First-principles data

r²SCAN run on amorphous InGaZnO4 of low density (5.24 g/cm³), O atom (bonded to 1 In and 2 Ga; 2.74 Å from the defect) at an O vacancy holding two H (charge 0; as two H on metals; the missing O was bonded to 2 In and 1 Ga; nearest metals Ga at 1.8 Å, In at 2.3 Å, In at 2.4 Å, Ga at 3.2 Å and Ga at 3.4 Å) (remark: not checked against measurements; a learned potential made the glass; with the core hole its sign may differ) finished: ΔEB(O 1s, initial state) with respect to the pristine-film O average = 0.25 eV, ΔEB(O 1s, initial state) with respect to the same site in the defect-free cell = 0.15 eV